Calculations on gaseous SiFCl2Br (name: bromodichlorofluorosilane) with ωB97M-V//ωB97X-D3(BJ) yield a vertical ionization energy of 11.43 eV and an adiabatic ionization energy of 11.01 eV.